DFT results

Calculations on rhombohedral Hg3TiO2F6 in R-3m with r²SCAN+rVV10 shifted to the HSE06 gap yield a zero-frequency electronic refractive index of 1.89, a high-frequency dielectric constant of 3.55, a refractive index at a wavelength of 589 nm of 1.93, an optical anisotropy Δn in the long-wavelength limit of 0.217, an optical birefringence at 589 nm of 0.241 and a direct-transition absorption onset at α = 1 × 10⁴ cm⁻¹ of 4.16 eV. Calculations on rhombohedral RbTmSeS in R3m with r²SCAN+rVV10 yield a Tm–S nearest-neighbor distance of 2.73 Å, a Tm–Se nearest-neighbor distance of 2.82 Å and a Rb–S nearest-neighbor distance of 3.31 Å. With r2SCAN, we obtain for orthorhombic La3CuZn2 in Cmmm a net spin moment of 0.00 μB/atom. Calculations on rhombohedral Rb3PbPu3Se8 in R-3m with r²SCAN+rVV10 yield a magnetization of 0.31 T and a DOS spin polarization at EF of 100 %.